Simulation summary

HSE06+D3(BJ) gives a sheet of TaSn2S2Se4 (space group C2/m) (1 layer) an electronic DOS in a window of about ±0.2 eV centered on the Fermi energy of 0.100 states/eV per atom.

PBEsol predicts that a (100) film of V3Mo (about 9 Å thick ({100} on the underlying cubic axes)) has an electronic DOS in a window of about ±0.2 eV centered on the Fermi energy of 1.466 states/eV per atom.

r²SCAN+SOC predicts that a (110)-oriented Au4 Pt1 Sc5 surface (space group P4/mmm, No. 123) (9.4-Å-thick slab) (remark: doubtful) has an electronic DOS in a window of about ±0.2 eV centered on the Fermi energy of 0.718 states/eV per atom.

r2SCAN predicts that a (100)-oriented Ni2 Sn1 U2 surface (space group P4/mbm, No. 127) (10.0-Å-thick slab) (remark: doubtful: the cell isn't fully relaxed) has an electronic DOS in a window of about ±0.2 eV centered on the Fermi energy of 1.132 states/eV per atom, a DOS spin polarization near EF of 41.21 % and a largest on-site spin moment of 2.453 μ_B.

rev-vdW-DF2 gives Au2 Cu1 Ta1 (space group P4mm, No. 99) an electronic DOS in a window of about ±0.2 eV centered on the Fermi energy of 0.623 states/eV per atom and a ⟨vF⟩ of 4.637 10⁵ m/s.

PBEsol gives a (110)-oriented Ga2 La1 Sc1 surface (space group Fm-3m, No. 225) (10.0-Å-thick slab) an electronic DOS in a window of about ±0.2 eV centered on the Fermi energy of 0.851 states/eV per atom.

r2SCAN predicts that a film, in (100) orientation, of Ag1 Pd4 Sn1 (thickness t ≈ 8 Å (ordered-cell indices), Au substitution at the outermost Pd sites) (remark: doubtful) has an electronic DOS in a window of about ±0.2 eV centered on the Fermi energy of 0.326 states/eV per atom.

r²SCAN+SOC predicts that Nb4WMo5 (space group P4/mmm) has an electronic DOS in a window of about ±0.2 eV centered on the Fermi energy of 0.569 states/eV per atom.